Calculations on a neutral Ba monovacancy (next to 6 As and 6 Au) in Ba$_{3}$Au$_{2}$Zn$_{2}$As$_{4}$ [#164] (cell size N$_{atoms}$ = 33) with r²SCAN yield a mean outward relaxation of the nearest neighbours around the defect of 0.004 angstrom and a greatest distance moved by any host atom of 0.056 angstrom.

Calculations on Sr substituting for Ca (20-fold site) in Ca$_{3}$Pd$_{2}$Au$_{7}$ [#12] (1 out of 9) with GGA-PBEsol yield a ΔE$_{sub}$ of -0.18 eV.